PBEsol (partly with r2SCAN force constants) + T-matrix and Boltzmann transport predicts that an As dopant on an O site (As_{O}) in alpha-Ga2O3 (R-3c) (charge state +5, off-site As (interstitial–vacancy-like), free-carrier scattering neglected, defect concentration 1×10²⁰ cm⁻³, directionally averaged) (remark: the same calculation in r2SCAN missed its lab check on dopants that give free carriers; the defect's scattering is probably a little low) has a lattice thermal conductivity at 200 K of 11.1 W/(m K), a lattice thermal conductivity at 400 K of 6.90 W/(m K) and a lattice thermal conductivity at 600 K of 5.19 W/(m K).
r2SCAN + T-matrix and Boltzmann transport predicts that Cr on Ga's site in zinc-blende GaAs (F-43m) (neutral, 3 unpaired electrons, 1e20 defects/cm³) (remark: this method missed its lab check; leaves out scattering by the defect's spin or reorientation; rough, as its electronic state depends on the k-points) has a lattice thermal conductivity at 200 K of 22.0 W/(m K), a lattice thermal conductivity at 400 K of 13.9 W/(m K) and a lattice thermal conductivity at 600 K of 10.0 W/(m K).
r2SCAN + T-matrix and Boltzmann transport predicts that a Mn dopant on an In site (Mn_{In}) in InAs (1 × 10^20 defects per cm^3, each with charge -1 and 5 unpaired electrons, no phonon scattering by free carriers) (remark: this method missed its lab check on dopants that give free carriers; the defect's scattering is probably a little low; leaves out scattering by the defect's spin or reorientation; the change in the bonds probably reaches beyond the atoms calculated; the host's gap nearly or wholly closes in this functional) has a lattice thermal conductivity at 200 K of 26.8 W/(m K), a lattice thermal conductivity at 400 K of 13.5 W/(m K) and a lattice thermal conductivity at 600 K of 8.66 W/(m K).
r2SCAN + T-matrix and Boltzmann transport gives Pt on Ga's site in ZnInGaO4 (R3m) (ordered model, neutral, 1 unpaired electron, 1e20 defects/cm³, averaged over directions) (remark: this method missed its lab check; leaves out scattering by the defect's spin or reorientation; the real, disordered material conducts heat much less well) a lattice thermal conductivity at 200 K of 23.5 W/(m K), a lattice thermal conductivity at 400 K of 12.0 W/(m K) and a lattice thermal conductivity at 600 K of 8.13 W/(m K).